First-principles data

r2SCAN meta-GGA gives the (110) surface plane of Zn$_2$SnO$_4$ (zinc orthostannate) (Cmmm) (9.6 Å thick) an ionization energy of 6.67 eV. Experimentally, Zn2SnO4 (Fd-3m) has an ionisation energy of 7.94 eV. HSE06 hybrid DFT gives Ta4Co3IrGe4 (R3m) a theoretical band gap of 0.00 eV. r²SCAN-L predicts that the (110) surface plane of TaO (tantalum monoxide) (Pm-3m) (9.9 Å thick) (remark: doubtful: it includes the strain energy of another functional's geometry) has a surface energy of 2.81 J/m2. HSE06 hybrid DFT gives the (100) surface plane of SrZnGa$_2$Sn (Imm2) (4.5 Å thick) (remark: doubtful) a density of states within about 0.2 eV of the Fermi level of 0.416 states/eV per atom.